DFT results

c-BN, V_N–Be_B, global-minimum configuration found for each charge state; DD-r2SCAN (remark: not checked against measurements); relaxation volume (charge state +2, electron reservoir at the VBM) 6.0 Å³; defect relaxation volume in charge state +2 at EF = E_CBM 7.2 Å³; change in formation energy per unit tensile biaxial strain in the (001) plane for charge state +2 with the Fermi level at the valence band maximum -243 meV/%; lowest slope of formation energy vs. tensile strain among defect orientations, uniaxial stress along [110], charge +2, Fermi level at the valence band maximum -161 meV/%; maximum strain derivative of the defect formation energy over orientations, uniaxial tension along [110], charge state +2, Fermi level at the VBM -84 meV/%
4H-SiC [P63mc], V_Si–P_Si, global-minimum configuration found for each charge state; HSE06 (remark: not checked against measurements); relaxation volume (charge state -1, electron reservoir at the VBM) 0.5 Å³; defect relaxation volume in charge state -1 at EF = E_CBM 0.1 Å³; change in formation energy per unit tensile biaxial strain in the (001) plane for charge state -1 with the Fermi level at the valence band maximum 18 meV/%; lowest slope of formation energy vs. tensile strain among defect orientations, uniaxial stress along [100], charge -1, Fermi level at the valence band maximum 0 meV/%; maximum strain derivative of the defect formation energy over orientations, uniaxial tension along [100], charge state -1, Fermi level at the VBM 21 meV/%
monoclinic HfO2 [P21/c], Lu on Hf's site next to interstitial Cu, in its lowest form at each charge; HSE06 (remark: not checked against measurements); relaxation volume (charge state +1, electron reservoir at the VBM) 11.3 Å³; defect relaxation volume in charge state +1 at EF = E_CBM 11.4 Å³
Si-I, Mn_i–Au_Si, global-minimum configuration found for each charge state; DD-r2SCAN; relaxation volume (charge state -1, electron reservoir at the VBM) 11.7 Å³; defect relaxation volume in charge state -1 at EF = E_CBM 14.5 Å³; change in formation energy per unit tensile biaxial strain in the (001) plane for charge state -1 with the Fermi level at the valence band maximum -92 meV/%; lowest slope of formation energy vs. tensile strain among defect orientations, uniaxial stress along [110], charge -1, Fermi level at the valence band maximum -48 meV/%; maximum strain derivative of the defect formation energy over orientations, uniaxial tension along [110], charge state -1, Fermi level at the VBM -37 meV/%
cuprite Cu2O, V_Cu–Zn_Cu, global-minimum configuration found for each charge state; DD-r2SCAN (remark: not checked against measurements); relaxation volume ΔV_rel of the 0 charge state -18.9 Å³; (dE_f/dε_∥)_min over orientations, (001) biaxial strain, tension positive, q = 0 12 meV/%; maximum dE_f/dε over defect orientations for biaxial tensile strain in the (001) plane, charge state 0 89 meV/%; strain sensitivity of the defect formation energy under [110] uniaxial tensile stress, signed minimum over orientations (q = 0) -6 meV/%; rate of change of the formation energy with uniaxial-stress tensile strain along [110], q = 0, highest value over orientations 56 meV/%
diamond-cubic Ge, S_Ge–N_Ge, global-minimum configuration found for each charge state; DD-r2SCAN; relaxation volume (charge state +1, electron reservoir at the VBM) -18.3 Å³; defect relaxation volume in charge state +1 at EF = E_CBM -10.5 Å³; change in formation energy per unit tensile biaxial strain in the (001) plane for charge state +1 with the Fermi level at the valence band maximum 110 meV/%; lowest slope of formation energy vs. tensile strain among defect orientations, uniaxial stress along [110], charge +1, Fermi level at the valence band maximum -24 meV/%; maximum strain derivative of the defect formation energy over orientations, uniaxial tension along [110], charge state +1, Fermi level at the VBM 132 meV/%
wurtzite AlN, Zn_Al–Ti_Al, global-minimum configuration found for each charge state; r2SCAN (remark: not checked against measurements); relaxation volume ΔV_rel of the 0 charge state 6.3 Å³; slope of the defect formation energy versus biaxial strain in the (001) plane (tensile positive) for charge state 0 -152 meV/%; strain derivative of the defect formation energy under uniaxial tension along [100], charge state 0 -54 meV/%
theta-Al2O3, V_O–S_O, in the energetically most favorable arrangement on its migration route; DD-r2SCAN (remark: not checked against measurements); relaxation volume ΔV_rel of the 0 charge state 8.0 Å³
zinc-blende GaP [F-43m], Mg on Ga's site next to a vacancy of P, in its lowest form at each charge; r2SCAN (remark: not checked against measurements); relaxation volume (charge state -1, electron reservoir at the VBM) -12.1 Å³; defect relaxation volume in charge state -1 at EF = E_CBM -9.0 Å³; (dE_f/dε_∥)_min over orientations, (001) biaxial strain, tension positive, q = -1, EF = E_VBM 43 meV/%; max. slope of formation energy vs. (001) biaxial tensile strain across orientational variants of the defect, q = -1, EF = VBM 142 meV/%; lowest slope of formation energy vs. tensile strain among defect orientations, uniaxial stress along [110], charge -1, Fermi level at the valence band maximum -8 meV/%; maximum strain derivative of the defect formation energy over orientations, uniaxial tension along [110], charge state -1, Fermi level at the VBM 88 meV/%
wurtzite GaN, O_N–Mn_Ga, global-minimum configuration found for each charge state; DD-r2SCAN (remark: not checked against measurements); relaxation volume (charge state +1, electron reservoir at the VBM) 2.0 Å³; defect relaxation volume in charge state +1 at EF = E_CBM 8.0 Å³; change in formation energy per unit tensile biaxial strain in the (001) plane for charge state +1 with the Fermi level at the valence band maximum -138 meV/%; lowest slope of formation energy vs. tensile strain among defect orientations, uniaxial stress along [100], charge +1, Fermi level at the valence band maximum -59 meV/%; maximum strain derivative of the defect formation energy over orientations, uniaxial tension along [100], charge state +1, Fermi level at the VBM -40 meV/%
quartz (SiO2) [P3221], Li_i–C_Si, global-minimum configuration found for each charge state; DD-r2SCAN (remark: not checked against measurements); relaxation volume ΔV_rel of the 0 charge state 0.8 Å³
cubic Y2O3 [Ia-3], Al on Y's site next to Al on Y's site, in its lowest form at each charge; DD-r2SCAN (remark: not checked against measurements); relaxation volume (charge state -1, electron reservoir at the VBM) -20.2 Å³; defect relaxation volume in charge state -1 at EF = E_CBM -24.9 Å³
ZB InP, Tc_In defect, global-minimum configuration found for each charge state; HSE06; relaxation volume (charge state +1, electron reservoir at the VBM) -12.5 Å³; defect relaxation volume in charge state +1 at EF = E_CBM 1.6 Å³; change in formation energy per unit tensile biaxial strain in the (001) plane for charge state +1 with the Fermi level at the valence band maximum 50 meV/%; dE_f/dε (uniaxial stress ∥ [110], tensile ε > 0, q = +1, EF = E_VBM) 25 meV/%
hexagonal GeO2, N_O–N_O, global-minimum configuration found for each charge state; HSE06 (remark: not checked against measurements); relaxation volume (charge state +1, electron reservoir at the VBM) -25.7 Å³; defect relaxation volume in charge state +1 at EF = E_CBM -16.7 Å³
zinc-blende GaAs [F-43m], As on Ga's site next to Zn on Ga's site, in its lowest form at each charge; DD-r2SCAN; relaxation volume ΔV_rel of the 0 charge state 6.4 Å³; slope of the defect formation energy versus biaxial strain in the (001) plane (tensile positive) for charge state 0 -34 meV/%; strain sensitivity of the defect formation energy under [110] uniaxial tensile stress, signed minimum over orientations (q = 0) -25 meV/%; rate of change of the formation energy with uniaxial-stress tensile strain along [110], q = 0, highest value over orientations -8 meV/%
wurtzite ZnO [P63mc], Hg_Zn defect, global-minimum configuration found for each charge state; DD-r2SCAN (remark: not checked against measurements); relaxation volume ΔV_rel of the 0 charge state 9.1 Å³; slope of the defect formation energy versus biaxial strain in the (001) plane (tensile positive) for charge state 0 -86 meV/%; strain derivative of the defect formation energy under uniaxial tension along [100], charge state 0 -24 meV/%